DFT results

1. In0.3125Ga0.6875As0.4375Sb0.5625/In0.5625Al0.0625Ga0.375As on InP(001): HSE06+SOC ΔE_c (second layer relative to the first layer) -0.333 eV, ΔE_v (first layer relative to the second layer) 0.592 eV, calculated band gap of the first layer 0.432 eV, calculated band gap of the second layer 0.691 eV
2. InxGa1−xAs (x = 0.375)–InxGa1−xAs (x = 0.6875) heterointerface, pseudomorphic on In0.6875Ga0.3125As(001): HSE06+SOC ΔE_c (second layer relative to the first layer) -0.0924 eV, ΔE_v (first layer relative to the second layer) 0.0901 eV, calculated band gap of the first layer 0.460 eV, calculated band gap of the second layer 0.457 eV
3. CaxPb1−xSnO3 (x = 0.5)–bismuth scandate heterointerface, pseudomorphic on BiScO3(001): a dielectric-dependent hybrid+SOC (remark: this method failed a lab check: barrier for electrons) ΔE_c (second layer relative to the first layer) 0.272 eV
4. AlxGa1−xAs (x = 0.0625)–Al0.125Ga0.875As0.8125Sb0.1875 heterointerface, pseudomorphic on GaAs(001): HSE06+SOC ΔE_c (second layer relative to the first layer) 0.0861 eV, ΔE_v (first layer relative to the second layer) -0.288 eV, calculated band gap of the first layer 1.37 eV, calculated band gap of the second layer 1.17 eV